NpFe2Si2 (I4/mmm): theory against experiment

Lattice constant a: calculated: PBEsol 3.907 Å | expt.: 3.87 Å (ThCr2Si2 type)